| Crystal | System | Method | Remark | Hf 4f7/2 CLS relative to the substrate component [eV] |
|---|---|---|---|---|
| clean (001)-oriented monoclinic HfO2 surface | surface Hf atom (bonded to 5 O, and to O of the adsorbate; 1.3 Å below the adsorbate-free surface's top heavy atom) beside intact adsorbed Mo(CO)6, adsorbed at a surface density of 0.95 × 10¹⁴ per cm² | HSE06 ΔSCF on r²SCAN+rVV10 geometries | its lab check passed, but had no case like this; the surface is metastable, as it has a lower form; a bond of the surface opens; less sure for a transition metal in a compound | -0.08 |